DFT results

InScZnTe3 (space group P2_1/m, monoclinic); r²SCAN+rVV10 shifted to the HSE06 gap; long-wavelength refractive index: 3.25; optical permittivity ε_opt: 10.6; n at 589 nm: 4.25; long-wavelength Δn: 0.127; birefringence at 589 nm: 0.752; optical absorption edge at 1 μm⁻¹ (direct transitions only): 1.49 eV
Ni3LiGe (space group Cmcm, orthorhombic); r2SCAN; density of electronic states at εF: 0.45 per eV per atom
Ga2Ba3Si3 (space group Cmcm, orthorhombic); r2SCAN; 3p-projected electron count per Si site in the occupied bands: 3.3; Si 3p-band center vs. EF (occupied states): -2.63 eV
CdNa2Se2 (space group P3m1, trigonal); r²SCAN+rVV10; ab-plane effective electron mass: 0.14 mₑ; effective mass of electrons along the crystallographic c axis: 0.17 mₑ
Ag2SbTe2Se (space group Cmc21); r²SCAN+rVV10; free-carrier plasma frequency: 1.99 eV; rms electron group velocity at EF: 2.77 ×10⁵ m/s; ρλ: 36.9 ×10⁻¹⁶ Ω m²; plasma frequency along the direction where it is lowest: 1.81 eV; highest plasma frequency ωp in any direction: 2.26 eV; resistivity × MFP along the best axis: 32.3 ×10⁻¹⁶ Ω m²
AgSb2F11 (space group I4/mcm); HSE06; calculated E_gap: 3.65 eV
LaVP2O8 (space group C2/m, monoclinic); r²SCAN+U; crystal density: 4.09 g cm⁻³
Zn9In3Ga2 (space group Immm); r2SCAN; width of the photon-energy range with hyperbolic dispersion: 0.00 eV; mean imaginary part of the interband dielectric function from 800 to 2500 nm: 81
ZnAuRhTa (space group P4mm, tetragonal); r2SCAN; 3d-projected electron count per Zn site in the occupied bands: 10; Zn 3d-band center vs. EF (occupied states): -7.47 eV
Ce3LaCs4Se8 (space group R-3m, rhombohedral); r²SCAN+rVV10; average atomic basin volume of cesium from Bader analysis: 38.9 Å^3; average atomic basin volume of lanthanum from Bader analysis: 22.5 Å^3; average atomic basin volume of cerium from Bader analysis: 21.8 Å^3; average atomic basin volume of selenium from Bader analysis: 39.9 Å^3
Sc2Ba3TeO9 (space group P6_3mc, hexagonal); r2SCAN; stiffness matrix element C11: 210 GPa; stiffness matrix element C12: 69.6 GPa; stiffness matrix element C13: 61.3 GPa; stiffness matrix element C33: 224 GPa; stiffness matrix element C44: 29.5 GPa
UPdBa2S5 (space group Cmc2_1, orthorhombic); r²SCAN+rVV10; calculated E_gap: 0.00 eV
CoTlKCl4 (space group P2_1/m, monoclinic); r²SCAN+U+rVV10; calculated smallest valence-to-conduction band separation at the same k-point: 3.37 eV; calculated SOC-corrected band gap: 3.33 eV
Pt12Sr2Ge7 (space group P-6, hexagonal); r2SCAN; strontium 4d density of states at the Fermi energy per eV per strontium atom: 0.37; platinum 5d density of states at the Fermi energy per eV per platinum atom: 0.33; germanium 4s density of states at the Fermi energy per eV per germanium atom: 0.060; germanium 4p density of states at the Fermi energy per eV per germanium atom: 0.28
SnHf2Y (space group Cmcm, orthorhombic); r2SCAN; shear modulus μ: 52.6 GPa; E-modulus: 131 GPa; Poisson ratio: 0.24; crystal density: 9.30 g cm⁻³; hydrostatic bulk modulus: 85.0 GPa; universal anisotropy index (5G_V/GR + KV/KR − 6): 0.79
C6H12MnN8O4 (space group P-1, triclinic); r²SCAN+rVV10; shear modulus μ: 8.0 GPa; E-modulus: 21.1 GPa; Poisson ratio: 0.32; crystal density: 1.77 g cm⁻³; hydrostatic bulk modulus: 19.5 GPa; universal anisotropy index (5G_V/GR + KV/KR − 6): 2.2